YAP (AlYO₃), Mg atom occupying an Al lattice site (MgAl) / r2SCAN with HSE06 band edges (remark: further charges may be stable) / number of unpaired electrons (q = 0): 1 / number of unpaired electrons (q = -1): 0.00
Ir2MnGa (Fm-3m), Ga and Mn on each other's sites, charge: 0 / r²SCAN / formation energy of a close antisite pair: 0.36 eV